DFT results

Task: estimate the r²SCAN-D4//ωB97X-D3(BJ) result for the gas-phase dissociative electron attachment e⁻ + Hf(MeCp)(NMe2)3 → Hf(NMe2)3⁻ + MeCp (remark: not checked against measurements).
Answer: thermodynamic energy threshold E<sub>thr</sub> at 0 K 3.96 eV

Task: estimate the ωB97M-V//ωB97X-D3(BJ) result for the gas-phase dissociative ionization e⁻ + Si(NEtMe)(OMe)3 → Si(NEtMe)(OMe)2⁺ + OCH3 + 2 e⁻ (remark: not checked against measurements).
Answer: thermodynamic energy threshold E<sub>thr</sub> at 0 K 10.75 eV

Q: What does PBE0-D3(BJ)//ωB97X-D3(BJ) give for the gas-phase dissociative electron attachment e⁻ + SnMe2Et → SnMeEt⁻ + CH3 (remark: not checked against measurements)?
A: The thermodynamic energy threshold E<sub>thr</sub> at 0 K is 0.88 eV.

Task: estimate the ωB97M-V//ωB97X-D3(BJ) result for the gas-phase ion-pair formation e⁻ + CoCp(CO)(PH3) → CoCp(PH3)⁻ + CO⁺ + e⁻ (remark: not checked against measurements; the double hybrid and the other functionals disagree).
Answer: thermodynamic energy threshold E<sub>thr</sub> at 0 K 15.24 eV

Q: What does PBE0-D3(BJ)//ωB97X-D3(BJ) give for the gas-phase ion-pair formation e⁻ + BF3(thf) → BF3⁻ + THF⁺ + e⁻ (thf: tetrahydrofuran) (remark: not checked against measurements)?
A: The thermodynamic energy threshold E<sub>thr</sub> at 0 K is 10.17 eV.

Q: What does PBE0-D3(BJ)//ωB97X-D3(BJ) give for the SiF(NCO) + F⁻ channel of DEA to gaseous SiF<sub>2</sub>(NCO) (remark: not checked against measurements)?
A: The thermodynamic energy threshold E<sub>thr</sub> at 0 K is 1.44 eV.

Task: estimate the r²SCAN-D4//ωB97X-D3(BJ) result for the gas-phase dissociative electron attachment e⁻ + ZnCl(hmds) → ZnCl⁻ + hmds (hmds: bis(trimethylsilyl)amido) (remark: not checked against measurements).
Answer: thermodynamic energy threshold E<sub>thr</sub> at 0 K 1.70 eV

Q: What does B2GP-PLYP-D3(BJ)//ωB97X-D3(BJ) give for the gas-phase dissociative ionization e⁻ + CHI → CI + H⁺ + 2 e⁻ (remark: this method's mean absolute error is over its lab check's limit; a ground state's spin is unsure)?
A: The thermodynamic energy threshold E<sub>thr</sub> at 0 K is 16.96 eV.

Q: What does r²SCAN-D4//ωB97X-D3(BJ) give for the gas-phase dissociative ionization e⁻ + SeH(SH) → SeH⁺ + SH + 2 e⁻ (remark: not checked against measurements)?
A: The thermodynamic energy threshold E<sub>thr</sub> at 0 K is 12.15 eV.

Task: estimate the r²SCAN-D4//ωB97X-D3(BJ) result for the gas-phase dissociative ionization e⁻ + In(NHMe)3 → In(NHMe)2 + NHMe⁺ (rearranged) + 2 e⁻ (remark: not checked against measurements).
Answer: thermodynamic energy threshold E<sub>thr</sub> at 0 K 8.48 eV

Task: estimate the ωB97M-V//ωB97X-D3(BJ) result for the gas-phase EI fragmentation PbOF + e⁻ → [PbF]⁺ + O + 2e⁻ (remark: not checked against measurements).
Answer: thermodynamic energy threshold E<sub>thr</sub> at 0 K 10.22 eV

Task: estimate the CCSD(T)//ωB97X-D3(BJ) result for the gas-phase dissociative ionization e⁻ + SiMeBr → SiBr + CH3⁺ + 2 e⁻ (remark: not checked against measurements).
Answer: thermodynamic energy threshold E<sub>thr</sub> at 0 K 12.87 eV

Q: What does ωB97M-V//ωB97X-D3(BJ) give for the gas-phase dissociative ionization e⁻ + CrO2Cl(NH2) → CrO2(NH2)⁺ + Cl + 2 e⁻ (remark: not checked against measurements)?
A: The thermodynamic energy threshold E<sub>thr</sub> at 0 K is 12.63 eV.

Q: What does CCSD(T)//ωB97X-D3(BJ) give for the gas-phase electron-impact dissociative ionization e + ZrO(OH) → ZrO⁺ + OH + 2e (remark: not checked against measurements)?
A: The thermodynamic energy threshold E<sub>thr</sub> at 0 K is 12.00 eV.

Q: What does B2GP-PLYP-D3(BJ)//ωB97X-D3(BJ) give for the gas-phase dissociative ionization e⁻ + Si(NMe2)2(OiPr) → Si(NMe2)2 + OiPr⁺ (rearranged) + 2 e⁻ (remark: not checked against measurements)?
A: The thermodynamic energy threshold E<sub>thr</sub> at 0 K is 8.64 eV.

Q: What does B2GP-PLYP-D3(BJ)//ωB97X-D3(BJ) give for the gas-phase dissociative electron attachment e⁻ + Mo(tBu)F5 → MoF5 + tBu⁻ (remark: not checked against measurements)?
A: The thermodynamic energy threshold E<sub>thr</sub> at 0 K is 1.22 eV.

Q: What does ωB97M-V//ωB97X-D3(BJ) give for the electron-attachment-induced fragmentation of vapor-phase RuF₂(CO)₂ into RuF(CO)₂⁻ and neutral F (remark: not checked against measurements; unsure, as CCSD(T) disagrees; a ground state's spin is unsure)?
A: The thermodynamic energy threshold E<sub>thr</sub> at 0 K is 0.94 eV.

Q: What does PBE0-D3(BJ)//ωB97X-D3(BJ) give for the gas-phase dissociative electron attachment e⁻ + BMe(NEt2) → BMe + NEt2⁻ (remark: not checked against measurements)?
A: The thermodynamic energy threshold E<sub>thr</sub> at 0 K is 3.71 eV.

Q: What does B2GP-PLYP-D3(BJ)//ωB97X-D3(BJ) give for the gas-phase dissociative electron attachment e⁻ + MoOCl(NEt2) → MoO(NEt2) + Cl⁻ (remark: not checked against measurements; a ground state's spin is unsure)?
A: The thermodynamic energy threshold E<sub>thr</sub> at 0 K is 0.99 eV.

Q: What does B2GP-PLYP-D3(BJ)//ωB97X-D3(BJ) give for the gas-phase dissociative ionization e⁻ + Cu(acac)(NH3) → Cu(acac) + NH3⁺ + 2 e⁻ (acac: acetylacetonato) (remark: not checked against measurements)?
A: The thermodynamic energy threshold E<sub>thr</sub> at 0 K is 11.28 eV.

Q: What does r²SCAN-D4//ωB97X-D3(BJ) give for the gas-phase dissociative electron attachment e⁻ + B(OEt)3 → B(OEt)2 + OEt⁻ (remark: not checked against measurements)?
A: The thermodynamic energy threshold E<sub>thr</sub> at 0 K is 3.89 eV.

Q: What does PBE0-D3(BJ)//ωB97X-D3(BJ) give for the gas-phase dissociative electron attachment e⁻ + AlMe2(acac) → AlMe(acac)⁻ + CH3 (acac: acetylacetonato) (remark: not checked against measurements; a ground state's spin is unsure)?
A: The thermodynamic energy threshold E<sub>thr</sub> at 0 K is 2.78 eV.

Q: What does PBE0-D3(BJ)//ωB97X-D3(BJ) give for the gas-phase ion-pair formation e⁻ + SeMeBr → SeMe⁺ + Br⁻ + e⁻ (remark: not checked against measurements)?
A: The thermodynamic energy threshold E<sub>thr</sub> at 0 K is 7.78 eV.

Q: What does PBE0-D3(BJ)//ωB97X-D3(BJ) give for the gas-phase dissociative ionization e⁻ + SiClBr → SiCl + Br⁺ + 2 e⁻ (remark: not checked against measurements)?
A: The thermodynamic energy threshold E<sub>thr</sub> at 0 K is 15.49 eV.